Crystal & Space group & System & experiment & Theory & Result \\
\hline
Be₄Te₃Se & P4̄3m & substitutional bismuth on the tellurium site, sublattice concentration 1/12 & - & MACE-MPA-0 (machine-learned potential) & substitution energy 2.33 eV \\
Hf₃ZrO₈ & Cmmm & - & - & DFT-r2SCAN & formation energy -3.74 eV per atom \\
InYH₆O₆ & P6̄ & - & - & DFT-PBEsol & electron effective mass 0.37 electron masses \\
AlIn₂Sb₃ & I4̄m2 & - & - & DFT-PBEsol & calculated gap between filled and empty levels 0.188 eV \\
SiO2 & C2 & neutral Si vacancy (site 1 of 3), 24-atom cell & - & r2SCAN+D3(BJ) & net spin moment of the cell 4 μB; largest spin moment on one atom 0.873 μB \\
Fe₂MnSi & Fm3̄m & - & a = 5.663 Å (L21, 298 K) & DFT-PBEsol & lattice constant a 5.543 Å; density 7.594 g/cm³; mean distance to the nearest neighbour 2.400 Å; shortest distance between two atoms 2.400 Å \\
In₃AlSc₆N₁₀ & Amm2 & - & - & DFT-r2SCAN & density 5.595 g/cm³; mean distance to the nearest neighbour 2.196 Å; lattice constant a 4.523 Å; lattice constant b 4.524 Å; lattice constant c 22.67 Å; mean distance from In to its 6 nearest neighbours 2.290 Å \\
NiCu₇ & Fm3̄m & neutral vacant nickel site, Ni-rich environment, 32 atoms per supercell & - & MACE-MPA-0 (machine-learned potential) & formation energy 1.16 eV \\
(112̄0)-oriented CoIrMn₂Ge₂ surface & P6̄m2 & film 8.3 angstroms in thickness & - & DFT-PBEsol & mean distance to the nearest neighbour 2.432 Å; distance between the film's outermost nuclei 6.727 Å; shortest distance between two atoms 2.328 Å \\
(010)-oriented Zn₂MgSeTe₂ surface & Imm2 & film 8.6 angstroms in thickness & - & HSE06@PBE & electron affinity 3.53 eV \\
GaP & P3m1 & substitutional silicon on the phosphorus site, sublattice concentration 1/18 & GaP (F-43m): band gap 2.25 eV (p-type) & DFT-HSE06 & calculated widest gap near the Fermi level 1.566 eV; calculated gap between filled and empty levels 0.000 eV; largest spin moment on one atom 0.075 μB \\
In2AlP2As & P3m1 & (11-20) surface, 6.1 Å film & - & RPBE & ionization energy 5.11 eV \\